Computed values

r2SCAN+rVV10 gives the reaction imidazole → N2C3H3* + H* (by N-H scission) on bare Mo(110) (1.12 nm² cell) (remark: not checked against measurements) an energy change from isolated reactants to adsorbed products, surface annealed of -3.10 eV.

RPBE//r2SCAN+rVV10 gives the etch step (*Ge)(*Si)SiH2 + H(g) → (*Si)SiH3 + *Ge• (H• breaking the Si-Ge back bond, from the Si side; once the site has reacted with 1 H2) on Si0.5Ge0.5(100)-(2×1) slab with every dimer atom bonded to a single H (at a site where one Si atom starts bonded to H at 1.49, H at 1.49, Si at 2.35, Ge at 2.39 Å, 1.22 nm² cell) (remark: not checked against measurements; one random arrangement of the alloy) a reaction energy ΔEr from the isolated reactants to the product of -1.10 eV.

rev-vdW-DF2 gives the loss of one H atom from adsorbed CHC to the Co/Si-terminated CoSi(100) surface, leaving C2* and H* (remark: not checked against measurements) a reaction energy with each species adsorbed separately of 0.45 eV.

HSE06-D3(BJ)//r2SCAN+rVV10 predicts that the reaction O-H* + HfCp(NMe2)3 → O-Hf(C5H5)(NMe2)2* + HNMe2 (HfCp(NMe2)3 = (cyclopentadienyl)tris(dimethylamido)hafnium) at a full inhibitor layer of 1,3-dimethylimidazol-2-ylidene (bound by IMe + H* → C5H9N2*; 0.8 per nm²) on amorphous HfO2 with 6.7 OH/nm² (1.19 nm² cell) (remark: not checked against measurements; one patch of a glass that a learned potential made) has a final-state energy with products adsorbed, relative to reactants at infinite separation of -2.57 eV and a net reaction energy with reactants and products at infinite separation of -1.94 eV.

optB88-vdW//rev-vdW-DF2 predicts that the surface step Al(CH3)2* + RhCl3* → Al(CH3)2Cl* + RhCl2* on the Al/Rh-terminated (110) face of RhAl (remark: this method puts whole depositions too far uphill) has a reaction energy with each species adsorbed separately of -1.06 eV.

r2SCAN+rVV10//rev-vdW-DF2 predicts that SiF3N(CH3)2(ads) → SiF2N(CH3)2(ads) + F(ads) on Si-terminated TaSi2(10-12) (remark: not checked against measurements) has a reaction energy with each species adsorbed separately of -0.78 eV.

RPBE//rev-vdW-DF2 gives the reaction cyclo[CH(SiCl2)CHCHCHCH]* → cyclo[CH(SiCl)CHCHCHCH]* + Cl* on Ni/Si-terminated NiSi(010) (axes b < a < c) (remark: not checked against measurements) a reaction energy with each species adsorbed separately of -0.31 eV.

rev-vdW-DF2//r2SCAN+rVV10 gives the reaction phenol → C6H5O* + H* (by C-H scission) on bare Ru(0001) (1.01 nm² cell) (remark: not checked against measurements) a final-state energy with products adsorbed, relative to reactants at infinite separation of -2.18 eV.

RPBE//rev-vdW-DF2 gives the reaction Al(acac)* → Al* + acac* on Al/Sc-terminated Al3Sc(111) (acac: acetylacetonate) (remark: this method puts whole depositions too far uphill) a reaction energy with each species adsorbed separately of 0.40 eV.

ωB97M-V//r2SCAN+rVV10 gives the reaction CH3O3S* + H* → MeSO3H at a full inhibitor layer of methanesulfonic acid (bound by MeSO3H + NH2* → CH3SO3* + NH3; 3.4 per nm²) on amorphous Si3N4 with 4.3 NH2 and 4.3 NH per nm² (1.16 nm² cell) (remark: r2SCAN+rVV10 missed its lab check on layers' densities and losses; its edge-sharing tetrahedra may be unusually reactive; one patch of a glass that a learned potential made; the slab has a lower form) a reaction energy to the adsorbed products of 3.24 eV, a ΔE_rxn to the separated products of 4.44 eV and a desorption energy of the gaseous by-product of 1.20 eV.

optB88-vdW//rev-vdW-DF2 predicts that the reaction CH3CH(CH2)OH* → CH3CH(CH)OH* + H* on Co(0001) (remark: not checked against measurements) has a reaction energy with each species adsorbed separately of -0.12 eV.

RPBE//r2SCAN+rVV10 predicts that the reaction Mg (adatom) + In (top layer) → Mg (top layer) + In (adatom) (an adatom's exchange into the top layer) on clean InN (10-10) (1.61 nm² cell) (remark: not checked against measurements) has a ΔE_rxn of -1.04 eV and an energy of reaction to the product, lowest-energy site found of -1.32 eV.